First-principles data

orthorhombic Fe1 Mo3 V4 [Fmmm, No. 69] was studied in r2SCAN meta-GGA, where its density equals 8.303 g/cm³, its mean distance to the nearest neighbour equals 2.579 Å, its lattice constant a equals 6.025 Å, its lattice constant b equals 8.371 Å, its lattice constant c equals 8.683 Å and its mean distance from the Fe site to its 8 nearest neighbours equals 2.610 Å. In2Al2PAs3 [R3m] was studied in GFN1-xTB (tight binding) (remark: without LO-TO splitting), where its top optical phonon equals 365 cm-1.